## Si4O5N2/Si(001) interface with a nearby oxygen vacancy, 0.3 Å into the amorphous Si4O5N2 from interface 1, total charge 0, reaction: Si-Si + HCl → Si-Cl + H-Si
r2SCAN+rVV10 + transition-state theory with a kT/h prefactor results
remark: one path at one site in one model; not checked against measurements
log10 of the zero-point-corrected forward rate per second (at 125 °C): -6.2
log10 of the zero-point-corrected forward rate per second (at 400 °C): 1.8
log10 of the zero-point-corrected reverse rate per second (at 125 °C): -5.0
log10 of the zero-point-corrected reverse rate per second (at 400 °C): 2.6

## V_O near the a-Al2O3/a-In3GaZn2O8 interface, 0.6 Å into the amorphous In3GaZn2O8 from interface 2, total charge +2, reaction: H in the O vacancy + H on a nearby anion → the vacancy + H2
HSE06 + transition-state theory with a kT/h prefactor results
remark: one path at one site in one model; the reactants have a lower arrangement; not checked against measurements
log10 of the zero-point-corrected forward rate per second (at 125 °C): -0.5
log10 of the zero-point-corrected forward rate per second (at 400 °C): 5.2

## regular Si-O bond near the interface of SiO2 on the polar faces of 4H-SiC, 0.1 Å into the amorphous SiO2 from interface 1, the Si face, (0001), of 4H-SiC against SiO2, total charge 0, reaction: Si-O + H2O → Si-OH + H-O
RPBE + transition-state theory with a kT/h prefactor results
remark: one path at one site in one model; the bonds that change differ from those named; more than one step, with one saddle converged; not checked against measurements
log10 of the zero-point-corrected forward rate per second (at 125 °C): -48.7
log10 of the zero-point-corrected forward rate per second (at 400 °C): -23.3

## silicon dangling bond backed by one germanium, one oxygen and one silicon atom near the interface of HfO2/SiO2 on Si0.75Ge0.25(001) strained to the silicon lattice, 0.6 Å into the Si0.75Ge0.25 from interface 1, the upper (001) face of Si0.75Ge0.25 against SiO2, total charge 0, reaction: Si-H → H in one of that atom's back bonds
r2SCAN + transition-state theory with a kT/h prefactor results
remark: one path at one site in one model; the same calculation in HSE06 missed its lab check
log10 of the zero-point-corrected forward rate per second (at 125 °C): -13.5
log10 of the zero-point-corrected forward rate per second (at 400 °C): -2.5

## an N dangling bond (backed by two Si) near the interface of Si3N4 on Si(001), 3.3 Å into the amorphous Si3N4 from interface 1, total charge 0, reaction: N-H + H′2 → N-H′ + HH′
RPBE + transition-state theory with a kT/h prefactor results
remark: one path at one site in one model; not checked against measurements
log10 of the zero-point-corrected forward rate per second (at 125 °C): -21.0
log10 of the zero-point-corrected forward rate per second (at 400 °C): -6.9
log10 of the zero-point-corrected reverse rate per second (at 125 °C): -25.0
log10 of the zero-point-corrected reverse rate per second (at 400 °C): -9.3

## V_O near the a-ZrO2/a-Al2O3 interface, 0.1 Å into the amorphous Al2O3 from interface 1, total charge +1, reaction: H in the O vacancy → the vacancy + H on a nearby anion
HISS + transition-state theory with a kT/h prefactor results
remark: one path at one site in one model; an end point may not be fully relaxed; the reactants have a lower arrangement; not checked against measurements
log10 of the zero-point-corrected forward rate per second (at 125 °C): -15.8
log10 of the zero-point-corrected forward rate per second (at 400 °C): -3.8

## As dangling-bond defect (two As–Ga back bonds, one As–Al) in the interfacial region of Al2O3 on As-terminated GaAs(001), 1.0 Å into the GaAs from interface 2, the lower As-terminated (001) face of GaAs against Al2O3, total charge +1, reaction: among the atoms of As-H + H in a bond of the channel, a step that breaks As-Al and As-H and forms As-H and Ga-As
HSE06 + transition-state theory with a kT/h prefactor results
remark: one path at one site in one model; a more direct path may be much lower; not checked against measurements
log10 of the zero-point-corrected forward rate per second (at 125 °C): 5.4
log10 of the zero-point-corrected forward rate per second (at 400 °C): 8.7
log10 of the zero-point-corrected reverse rate per second (at 125 °C): -7.4
log10 of the zero-point-corrected reverse rate per second (at 400 °C): 1.1

## an O vacancy near the interface of SiO2 on Si0.75Ge0.25(001) strained to Si, 0.1 Å into the amorphous SiO2 from interface 1, total charge 0, reaction: Si-Si + H2 → Si-H + H-Si
r2SCAN+rVV10 + transition-state theory with a kT/h prefactor results
remark: one path at one site in one model; not checked against measurements
log10 of the zero-point-corrected forward rate per second (at 125 °C): -14.3
log10 of the zero-point-corrected forward rate per second (at 400 °C): -3.0
log10 of the zero-point-corrected reverse rate per second (at 125 °C): -19.6
log10 of the zero-point-corrected reverse rate per second (at 400 °C): -6.1

## a Si dangling bond (backed by three N) near the interface of Si3N4 on the polar faces of GaN, 5.1 Å into the amorphous Si3N4 from interface 2, the N face, (000-1), of GaN against Si3N4, total charge 0, reaction: Si-H → bare Si + H on a nearby anion
RPBE + transition-state theory with a kT/h prefactor results
remark: one path at one site in one model; not checked against measurements
log10 of the zero-point-corrected forward rate per second (at 125 °C): -9.5
log10 of the zero-point-corrected forward rate per second (at 400 °C): -0.1
log10 of the zero-point-corrected reverse rate per second (at 125 °C): 7.1
log10 of the zero-point-corrected reverse rate per second (at 400 °C): 9.7

## V_O near the a-ZrO2/a-SiO2 interface, 2.0 Å into the amorphous ZrO2 from interface 1, total charge +1, reaction: H in the O vacancy → the vacancy + H on a nearby anion
r2SCAN + transition-state theory with a kT/h prefactor results
remark: one path at one site in one model; not checked against measurements
log10 of the zero-point-corrected forward rate per second (at 125 °C): -21.2
log10 of the zero-point-corrected forward rate per second (at 400 °C): -7.1

## a Si dangling bond (backed by three Si) near the interface of HfO2 on Si(001), 0.7 Å into the Si from interface 2, the lower (001) face of Si against HfO2, total charge 0, reaction: Si• + H2O → Si-OH + H
r2SCAN+rVV10 + transition-state theory with a kT/h prefactor results
remark: one path at one site in one model; the released atom ends up bonded, not free; an end point may not be fully relaxed; more than one step, with one saddle converged; not checked against measurements
log10 of the zero-point-corrected forward rate per second (at 125 °C): 8.2
log10 of the zero-point-corrected forward rate per second (at 400 °C): 10.4

## a regular Al-O bond near the interface of Al2O3 on GaN(0001), 1.6 Å into the amorphous Al2O3 from interface 1, the Ga face, (0001), of GaN against Al2O3, total charge 0, reaction: Al-O + H2O → Al-OH + H-O
RPBE + transition-state theory with a kT/h prefactor results
remark: one path at one site in one model; the bonds that change differ from those named; a higher saddle may be missing; more than one step, with one saddle converged; not checked against measurements
log10 of the zero-point-corrected forward rate per second (at 125 °C): -2.1
log10 of the zero-point-corrected forward rate per second (at 400 °C): 4.3
log10 of the zero-point-corrected reverse rate per second (at 125 °C): 5.1
log10 of the zero-point-corrected reverse rate per second (at 400 °C): 8.5